DFT results

Within TASK on r²SCAN geometries, 4H-SiC (space group P6₃mc) in which Te replaces 6.25% of the C atoms (3.0×10²¹ cm⁻³) (periodic supercell, dopant charge state q = 0, h site next to 4 Si, undoped r2SCAN cell parameters, site point group 3m, SOC not included) (remark: not checked against measurements; another form is close in energy, and other methods may prefer it; the conduction band edge is ill-defined) is found to have a ΔE$_C$ on doping, lowest sublevel of the split edge of -0.483 eV, a lowest-sublevel spectral weight of the split conduction band minimum (CBM) of 15 %, a change in energy on doping of the second-lowest level arising from the conduction band edge splitting of -0.032 eV, a spectral weight of the first excited sublevel of the split conduction band minimum (CBM) of 41 %, a shift ΔE of the third-lowest CBM-derived level upon doping of 0.352 eV and a spectral weight of the third-lowest level into which the conduction band edge splits of 22 %.
Within LAK on r²SCAN geometries, an In atom (bonded to 5 O; 2.77 Å from the defect) at interstitial H (charge +1; as a hydroxyl; nearest metals Zn at 2.6 Å, In at 2.6 Å, In at 2.8 Å, Zn at 2.8 Å and Ga at 3.0 Å) in amorphous In-Ga-Zn oxide (In:Ga:Zn = 1:1:2) (remark: such values missed their lab check, which had only other elements; a learned potential made the glass) is found to have an indium-115 quadrupolar coupling C_Q of 136 MHz.
Within B2GP-PLYP-D3(BJ)//ωB97X-D3(BJ), the gas-phase DEA reaction ZrF$_2$Cl + e⁻ → ZrFCl + F⁻ (remark: not checked against measurements) is found to have a thermodynamic threshold (T = 0 K) of 3.54 eV.
Ge replacing Zr in ordered Hf$_{0.5}$Zr$_{0.5}$O$_2$ (P2$_1$) (ordered phase of the alloy) was studied in DD-RSH-CAM, where its (0/2−) transition level above the valence band equals 4.63 eV and its (0/2−) transition level below the conduction band equals 2.11 eV.
A Ga atom (bonded to 5 O at 1.82 to 2.14 Å) in amorphous In-Ga-Zn oxide (In:Ga:Zn = 1:2:1) (defect-free, quenched sample 3) was studied in r²SCAN (remark: such values missed their lab check; a learned potential made the glass), where its ⁷¹Ga C_Q equals -25.6 MHz and its asymmetry η$_Q$ of the quadrupole coupling tensor equals 0.53.
Within r²SCAN + defect scattering theory, a Mo interstitial in CoSi$_2$ (Fm$\bar{3}$m) (remark: not checked against measurements) is found to have a Δρ$_0$/c in the dilute limit of 15.0 μΩ cm per at.%.
Within HSE06, amorphous indium gallium zinc oxide (In:Ga:Zn = 2:1:1 in atomic ratio) with interstitial hydrogen (N = 171 atoms, sample 8, E$_F$ − E$_{CBM}$ = 0, with respect to ½H$_2$) (remark: a learned potential made the glass; not checked against measurements; includes a lasting rearrangement of the glass) is found to have a formation energy of the charge -1 defect at its most stable site as an OH group with two electrons trapped alongside of -0.12 eV.
Within ωB97M-V/SMD//B3LYP-D4, Si–H oxidation in SiH$_2$(SiH$_3$)–H (Si cluster model) by H$_2$O$_2$(aq) (single-step oxidation in 1 M etchant, 3 extra water molecules treated explicitly) (remark: this method missed its lab check) is found to have a ΔG of the reactant complex vs. separated reactants (25 °C) of 29.7 kJ/mol, a ΔG$_{TS}$ vs. isolated reactants (Si–O + H–O formation, Si–H + O–O scission, T = 25 °C) of 145.2 kJ/mol and a Gibbs free energy change from the separated reactants to the product complex at 25 °C of -389.3 kJ/mol.
Within HSE06, polar o-Hf$_{0.5}$Zr$_{0.5}$O$_2$ with 25% of the cations replaced by Ce (fully relaxed, single Hf$_{12}$Zr$_{12}$Ce$_8$O$_{64}$ SQS) (remark: not checked against measurements; the polar phase is strongly distorted) is found to have a theoretical band-gap energy (counting any defect levels) of 3.88 eV.
a B adatom on Mo(110) was studied in transition-state theory on r²SCAN+rVV10 (remark: this method missed its lab check on barriers), where its hop frequency per pathway in the easiest direction at 25 °C equals 3.3e-05 s⁻¹, its hop frequency per pathway in the easiest direction at 100 °C equals 0.10 s⁻¹, its hop frequency per pathway in the easiest direction at 250 °C equals 980 s⁻¹ and its hop frequency per pathway in the easiest direction at 400 °C equals 160000 s⁻¹.
Within harmonic transition-state theory on RPBE//rev-vdW-DF2, the reaction SiH3CH3* → SiH2CH3* + H* on Si-terminated tetragonal MoSi2(112) is found to have a log10 of the reverse rate coefficient in s⁻¹ per surface site at 300 °C, for unit coverages of the reacting species of -0.9 and a log10 of the reaction probability per incident gas molecule at 300 °C of -8.5.
The reaction RuO4 → RuO3* + O* at a full inhibitor layer of butanal (bound by butanal → C4H7O* + ½ H2; 3.8 per nm²) on clean Ru(0001) (surface cell area 1.57 nm²) was studied in rev-vdW-DF2//r²SCAN+rVV10 (remark: not checked against measurements; the inhibitors move aside, over an unknown barrier), where its energy change of reaction from isolated reactants to adsorbed products equals -3.09 eV.
Within PBEsol on r²SCAN+rVV10 geometries, Hf-substituted perovskite BaTiO$_3$ (3 Hf on Ti sites per 8 formula units) (stress-free SQS, one configuration, sp. gr. Cm, pseudocubic c ≥ b ≥ a) (remark: not checked against measurements) is found to have a mean Born effective charge Z*$_{aa}$ of Ti of 5.97 e, a bb component of the Born effective charge tensor averaged over Ti sites of 5.65 e, a mean Ti Born charge Z* parallel to the c axis of 5.65 e, a mean Born effective charge Z*$_{aa}$ of O of -2.98 e, a bb component of the Born effective charge tensor averaged over O sites of -2.88 e and a mean O Born charge Z* parallel to the c axis of -2.88 e.
Within r²SCAN, a defect pair of C replacing Si and S replacing O in alpha-quartz SiO$_2$ (P3$_2$21) (charge 0, C1 symmetry, local vibrational mode: the 2nd highest of 3, in a phonon gap) (remark: its lab check passed, but had no case like this; may lie within the host's longitudinal optical band) is found to have a wave number within the harmonic approximation of 907 cm^-1 and an ω$_{harm}$ (¹²C → ¹³C at the defect's C) of 896 cm^-1.
An O atom (bonded to 4 In; 3.37 Å from the defect) at an O vacancy holding one H (charge +1; as H on metal; the missing O was bonded to 3 In; nearest metals In at 2.2 Å, In at 2.2 Å, In at 2.3 Å, In at 3.8 Å and In at 3.8 Å) in amorphous-phase In$_2$O$_3$ was studied in LAK on r²SCAN geometries (remark: such values missed their lab check; a learned potential made the glass), where its nuclear quadrupole coupling constant C_Q of ¹⁷O equals 2.02 MHz.
Fe replacing Sn in α-SnO was studied in HSE06 (remark: this method missed its lab check), where its only stable charge state equals 0.00 e.
the reaction SiF3* → SiF2* + F* on Co/Si-terminated CoSi(100) was studied in rev-vdW-DF2 (remark: not checked against measurements), where its reaction energy for separately adsorbed reactants and products equals 0.52 eV.
Within r²SCAN+rVV10, Zn and Hf co-doped wurtzite AlN (25% and 25% of cation sites, respectively) (0 GPa, one Al$_{24}$Zn$_{12}$Hf$_{12}$N$_{48}$ quasirandom supercell, spatially uniform +P to −P switching through P6_3/mmc) is found to have a mean distance moved by the anions relative to the cations of 1.096 Å and a path-averaged Z* per anion of -2.96 e.
Within PBEsol, the band of the N-H stretch of hydrogen-bonded NH2 bonded to two Si (the higher in wavenumber of 2 such; one mode per cell) at the reacting site before the step N-MoF5* + N2H4 → N-MoF4(NHNH2)* + HF (earlier: MoF6 binds at N-H and loses F as HF; one surface proton had also moved) on (0001)-oriented β-Si$_3$N$_4$ with 6.0 NH$_2$ and 6.0 NH surface species per nm² (1.5 nm² surface cell) (remark: not checked against measurements; rough, from few k-points) is found to have an IR intensity per cell summed over both in-plane directions of 930 km/mol.
Within DD-PBE0 on HSE06 geometries, a defect pair of C replacing N and the N vacancy in wurtzite AlN (charge +1, spin 1/2, about Cs symmetry, nucleus: Al with 4 N at 1.89 Å, 3.13 Å from the atom with the most spin) is found to have an aluminum-27 nuclear quadrupole coupling eQV_zz/h of -0.90 MHz and a Voronoi spin population of the atom of 0.005 electrons.
Within ωB97X-D3(BJ), the gas-phase reaction MoO2Br2 + Si(OCH3)(OSiH3)3 → MoO2(CH3O)Br + SiBr(OSiH3)3 (second reactant: a molecular model of a methoxy group; surface modeled: silica) is found to have a d(Mo–O) of the new bond in the first product of 1.84 Å, a Mayer bond order between the newly bonded Mo and O atoms in the first product of 0.95, a net atomic charge of Mo in the first product by Hirshfeld partitioning of 0.91 e, a length of the newly formed Si–Br bond in the second product of 2.22 Å, a Mayer bond order of the new Si-Br bond in the second product of 1.08 and a Hirshfeld partial charge on Si at the reaction center of the second product of 0.55 e.
CH$_3$C(CH)NC(CH$_3$)(O)O* → CH$_3$C(CH)NC(CH$_3$)O* + O* on Cu(111) was studied in harmonic transition-state theory on optB88-vdW//rev-vdW-DF2 (remark: the same calculation in rev-vdW-DF2 missed its lab check on barriers), where its log10 of the forward rate constant in s⁻¹ at 200 °C equals 11.3, its log10 of the forward rate constant in s⁻¹ at 300 °C equals 11.6, its log10 of the forward rate constant in s⁻¹ at 400 °C equals 11.8 and its log10 of the reverse rate coefficient in s⁻¹ per surface site at 300 °C, for unit coverages of the reacting species equals 4.7.
A Ga atom (bonded to 5 O; 3.69 Å from the defect) at an O vacancy (charge 0; the missing O was bonded to 3 Ga; nearest metals Ga at 1.5 Å, Ga at 1.8 Å, Ga at 2.1 Å, Ga at 3.2 Å and Ga at 3.5 Å) in amorphous indium-gallium oxide (1:5 In:Ga) was studied in HSE06 on r²SCAN geometries (remark: such values missed their lab check; a learned potential made the glass), where its ⁷¹Ga C_Q equals -15.4 MHz.
Within r²SCAN+rVV10+SOC, 2H-WS$_2$ (monolayer, free-standing), defect: NH$_2$_S (remark: such values missed their lab check) is found to have a (+/0) donor level above the valence band of 0.77 eV, a donor ionization energy (+/0) of 0.95 eV, a CTL (+1/0) w.r.t. vacuum of -4.96 eV, an acceptor ionization energy (0/−) of 1.74 eV, a (0/−) acceptor level below the conduction band of -0.03 eV and a CTL (0/-1) w.r.t. vacuum of -3.98 eV.